## one H2O molecule incorporated in a-InGaZnO4 (intact or as two OH groups), at a site beside a void where it rests at charge 0 as two hydroxyls, with O bonded to Ga at 1.96 Å, Zn at 2.12 Å, In at 2.40 Å, and O bonded to Ga at 1.98 Å, Zn at 1.99 Å
hybrid DFT (HSE06) results
remark: a learned potential made the glass; not checked against measurements, and a related check on crystals missed; one site in one model
dissociation energy ΔE_diss (intact molecule → two hydroxyls): -0.46 eV

## one added water molecule (whole or as two hydroxyls) in amorphous In-Zn oxide (In:Zn = 5:1), mean over sites next to voids
hybrid DFT (HSE06) results
remark: a learned potential made the glass; not checked against measurements, and a related check on crystals missed
dissociation energy ΔE_diss (intact molecule → two hydroxyls): -0.72 eV